tetragonal uranium cobalt phosphide (UCoP2) [P4/nmm, no. 129] / r2SCAN / perceptual lightness L* 76 / CIELAB red-green coordinate a* 0.00 / CIE b* 3 / CIELAB chroma C* 3
cubic lanthanum zinc germanide (La6Zn23Ge) [Fm-3m, no. 225] / r2SCAN / perceptual lightness L* 85 / CIELAB red-green coordinate a* -2 / CIE b* 2 / CIELAB chroma C* 3
CaY3 [P-6m2] / r2SCAN / perceptual lightness L* 79 / CIELAB red-green coordinate a* 1 / CIE b* -4 / CIELAB chroma C* 4
La5Ni2As [I4/mcm] / r2SCAN / perceptual lightness L* 78 / CIELAB red-green coordinate a* -1 / CIE b* 4 / CIELAB chroma C* 4
Sn [Pm-3m] / r2SCAN / perceptual lightness L* 97 / CIELAB red-green coordinate a* 0.00 / CIE b* 1 / CIELAB chroma C* 1
hexagonal titanium gallium arsenide (Ti10Ga3As3) [P-62m, no. 189] / r2SCAN / perceptual lightness L* 79 / CIELAB red-green coordinate a* -3 / CIE b* 10 / CIELAB chroma C* 11
orthorhombic Sc-Ni-Zn compound ScNiZn2 [Cmcm, no. 63] / r2SCAN / perceptual lightness L* 80 / CIELAB red-green coordinate a* -2 / CIE b* -3 / CIELAB chroma C* 3
tetragonal N5PY3 [I4/mcm, no. 140] / r2SCAN / perceptual lightness L* 43 / CIELAB red-green coordinate a* -5 / CIE b* -6 / CIELAB chroma C* 8
Sc3Se2S [Immm] / r2SCAN / perceptual lightness L* 75 / CIELAB red-green coordinate a* 2 / CIE b* 49 / CIELAB chroma C* 49
tetragonal Ti-Nb-Pd-Zn compound TiNbPdZn [P4mm, no. 99] / r2SCAN / perceptual lightness L* 81 / CIELAB red-green coordinate a* 1 / CIE b* 4 / CIELAB chroma C* 4
cubic Hf-Ni-Cu compound HfNi4Cu [F-43m, no. 216] / r2SCAN / perceptual lightness L* 83 / CIELAB red-green coordinate a* 2 / CIE b* 12 / CIELAB chroma C* 12
tetragonal Ca-Zn-Al compound Ca2ZnAl7 [P-4m2, no. 115] / r2SCAN / perceptual lightness L* 82 / CIELAB red-green coordinate a* 2 / CIE b* -5 / CIELAB chroma C* 6
tetragonal yttrium rhodium palladium germanide (Y2RhPd3Ge4) [P-4m2, no. 115] / r2SCAN / perceptual lightness L* 77 / CIELAB red-green coordinate a* 4 / CIE b* 6 / CIELAB chroma C* 7
LaRh2Ga3 [Cmcm] / r2SCAN / perceptual lightness L* 77 / CIELAB red-green coordinate a* -1 / CIE b* 10 / CIELAB chroma C* 10
tetragonal lanthanum aluminum germanide (LaAl2Ge2) [I4/mmm, no. 139] / r2SCAN / perceptual lightness L* 80 / CIELAB red-green coordinate a* -1 / CIE b* -5 / CIELAB chroma C* 5
Ho7Au2Te2 [C2/m] / r2SCAN / perceptual lightness L* 72 / CIELAB red-green coordinate a* 2 / CIE b* 11 / CIELAB chroma C* 11
kagome metal KSb5V3 / r2SCAN+rVV10 / perceptual lightness L* 70 / CIELAB red-green coordinate a* 2 / CIE b* 1 / CIELAB chroma C* 2
SrPd2SnBi [P4/nmm] / r2SCAN / perceptual lightness L* 80 / CIELAB red-green coordinate a* 1 / CIE b* 29 / CIELAB chroma C* 29
rhombohedral Ba-Sr-Al compound BaSr4Al9 [R-3m, no. 166] / r2SCAN / perceptual lightness L* 80 / CIELAB red-green coordinate a* -3 / CIE b* 0.00 / CIELAB chroma C* 3
TiRu5Ga4 [P4/mmm] / r2SCAN / perceptual lightness L* 71 / CIELAB red-green coordinate a* -4 / CIE b* -6 / CIELAB chroma C* 7
monoclinic Mg-Pt-Ag compound Mg6Pt5Ag [P2/m, no. 10] / r2SCAN / perceptual lightness L* 84 / CIELAB red-green coordinate a* 2 / CIE b* 1 / CIELAB chroma C* 2
tetragonal Sc-Hf-Al compound ScHfAl [I4mm, no. 107] / r2SCAN / perceptual lightness L* 79 / CIELAB red-green coordinate a* 3 / CIE b* 4 / CIELAB chroma C* 5
MgVCoRu [F-43m] / r2SCAN / perceptual lightness L* 84 / CIELAB red-green coordinate a* 1 / CIE b* 0.00 / CIELAB chroma C* 1
orthorhombic Ca-Ni-Cu-Sn compound Ca2NiCuSn4 [Amm2, no. 38] / r2SCAN / perceptual lightness L* 74 / CIELAB red-green coordinate a* 1 / CIE b* -1 / CIELAB chroma C* 1
monoclinic AsSe4Te [C2/m, no. 12] / r2SCAN+rVV10 / perceptual lightness L* 76 / CIELAB red-green coordinate a* -3 / CIE b* -3 / CIELAB chroma C* 4
A15 Nb3Sn [Pm-3n, no. 223] / r2SCAN / perceptual lightness L* 79 / CIELAB red-green coordinate a* 3 / CIE b* 1 / CIELAB chroma C* 3
tetragonal Rh-Cu-Zn compound Rh3CuZn4 [I4/mmm, no. 139] / r2SCAN / perceptual lightness L* 80 / CIELAB red-green coordinate a* -1 / CIE b* 6 / CIELAB chroma C* 6
tetragonal Pa-Tc-Ga compound PaTc2Ga [P4/mmm, no. 123] / r2SCAN / perceptual lightness L* 78 / CIELAB red-green coordinate a* -2 / CIE b* 0.00 / CIELAB chroma C* 2
orthorhombic Pt-Zn compound Pt7Zn12 [Pbam, no. 55] / r2SCAN / perceptual lightness L* 79 / CIELAB red-green coordinate a* 3 / CIE b* 5 / CIELAB chroma C* 6
orthorhombic yttrium rhodium boride (YRhB4) [Pbam, no. 55] / r2SCAN / perceptual lightness L* 71 / CIELAB red-green coordinate a* 1 / CIE b* -1 / CIELAB chroma C* 2
tetragonal yttrium nickel gallium germanide (YNiGa3Ge) [I4mm, no. 107] / r2SCAN / perceptual lightness L* 82 / CIELAB red-green coordinate a* -2 / CIE b* 3 / CIELAB chroma C* 4
rhombohedral rubidium cadmium arsenide (RbCd4As3) [R-3m, no. 166] / r2SCAN+rVV10 / perceptual lightness L* 64 / CIELAB red-green coordinate a* 6 / CIE b* -9 / CIELAB chroma C* 11